r²SCAN+rVV10 run on silicon (amorphous, hydrogenated, 10 at.% H, cell formula H12Si108), reaction Si-Si + HBr → Si-Br + H-Si of one molecule with one Si-Si bond, at one 2.43 Å bond picked for a low transition state, with the attacked Si bonded to 4 Si, and the leaving Si to 4 Si at angles of 94°, 104° and 126° to the bond, before the molecule comes (remark: a learned potential made the glass) finished: Bader effective charge of the Si being attacked = 0.02 e, Bader charge on the leaving Si atom = -0.02 e
r²SCAN+rVV10 run on a-Si2N2O, reaction Si-N + HCl → Si-Cl + H-N of one molecule with one Si-N bond, TS, typical Si–N bond of 1.76 Å, attacked Si: 1 O, 3 N, leaving N: 3 Si at 134°, 139° to the bond (remark: a learned potential made the glass) finished: Bader effective charge of the Si being attacked = 3.07 e, Bader charge on the leaving N atom = -2.12 e, QTAIM charge of the molecule's Cl atom = -0.56 e, partial charge (Bader) on the transferred H = 0.42 e
r²SCAN+rVV10 run on amorphous Hf2Si2O5N2, reaction Si-O + H2 → Si-H + H-O of one molecule with one Si-O bond, at one 1.59 Å bond picked as typical, with the attacked Si bonded to 2 O and 2 N, and the leaving O to 1 Si and 1 Hf at an angle of 171° to the bond, at the transition state (remark: a learned potential made the glass; other bonds change too; the attacked bond doesn't fully break) finished: Bader effective charge of the Si being attacked = 3.13 e, Bader charge on the leaving O atom = -1.43 e, QTAIM charge of the molecule's attacking H atom = -0.63 e, partial charge (Bader) on the transferred H = 0.54 e
r²SCAN+rVV10 run on amorphous phosphosilicate with a 1:8 phosphorus-to-silicon atom ratio (represented by Si32P4O74), reaction Si-O + H2S → Si-SH + H-O of one molecule with one Si-O bond, in the product state after cleavage of one typical Si–O bond (length 1.62 Å, Si–O–Si angle 141°, Si center bound to 4 O, departing O to 2 Si) (remark: the glass is a bond-switching model; other bonds change too) finished: Bader effective charge of the Si being attacked = 3.13 e, Bader charge on the leaving O atom = -1.51 e, QTAIM charge of the molecule's S atom = -0.59 e, partial charge (Bader) on the transferred H = 0.70 e
r²SCAN+rVV10 run on amorphous SiOₓ with x = 1.5 (modelled as Si44O66), reaction Si-O + H2 → Si-H + H-O of one molecule with one Si-O bond, at one 1.66 Å bond picked for a low transition state, with the attacked Si bonded to 2 O and 2 Si, and the leaving O to 2 Si at an angle of 147° to the bond, in the product (remark: the glass is a bond-switching model) finished: Bader effective charge of the Si being attacked = 1.54 e, Bader charge on the leaving O atom = -1.46 e, QTAIM charge of the molecule's attacking H atom = -0.65 e, partial charge (Bader) on the transferred H = 0.62 e
r²SCAN+rVV10 run on a-La2Si2O7, reaction Si-O + NH3 → Si-NH2 + H-O of one molecule with one Si-O bond, a single Si–O bond of 1.62 Å picked for a low-lying TS, where the attacked Si has 4 O neighbours and the leaving O has 1 Si and 2 La, inclined at 85° and 125° to the bond, in the reacted structure (remark: a learned potential made the glass; other bonds change too) finished: Bader effective charge of the Si being attacked = 3.19 e, Bader charge on the leaving O atom = -1.30 e, QTAIM charge of the molecule's N atom = -1.68 e, partial charge (Bader) on the transferred H = 0.58 e
r²SCAN+rVV10 run on a-HfSiO4, reaction Si-O + NH3 → Si-NH2 + H-O of one molecule with one Si-O bond, reaction product at one 1.6 Å bond chosen for a low-energy saddle point, where the attacked Si had 4 O neighbours and the leaving O had 2 Si, its other bond lying at 130° to this one (remark: a learned potential made the glass; the attacked bond doesn't fully break) finished: Bader effective charge of the Si being attacked = 3.23 e, Bader charge on the leaving O atom = -1.54 e, QTAIM charge of the molecule's N atom = -1.64 e, partial charge (Bader) on the transferred H = 0.67 e
r²SCAN+rVV10 run on borophosphosilicate glass with three B and two P to 14 Si (modelled as Si28B6P4O75), reaction Si-O + H2S → Si-SH + H-O of one molecule with one Si-O bond, at one 1.6 Å bond picked for a low product, with the attacked Si bonded to 4 O, and the leaving O to 1 B and 1 Si at an angle of 140° to the bond, in the product (remark: the glass is a bond-switching model) finished: Bader effective charge of the Si being attacked = 3.14 e, Bader charge on the leaving O atom = -1.50 e, QTAIM charge of the molecule's S atom = -0.65 e, partial charge (Bader) on the transferred H = 0.68 e